Computed values

RhCoNiAl$_3$(1 1 0) surface (space group P4mm), 8.2 Å film by BEEF-vdW (remark: doubtful: it includes the strain energy of another functional's geometry) => specific surface energy 1.83 J/m2
Sr$_2$Cu$_6$As$_5$(1 0 1) surface (space group I4/mmm), 8.2 Å film by r²SCAN (remark: doubtful: the cells may differ in a second way, such as a distortion that only some of them made, so their differences needn't come from the stated change) => specific surface energy 0.70 J/m2
Mg$_2$YAg(1 1 0) surface (space group F$\bar{4}$3m), 12.4 Å film by SevenNet-0 (machine-learned potential) => specific surface energy 0.58 J/m2
Hf$_4$FePt(1 0 1) surface (space group P4/mcc), 8.3 Å film by PET-OMat-S (machine-learned potential) => specific surface energy 1.74 J/m2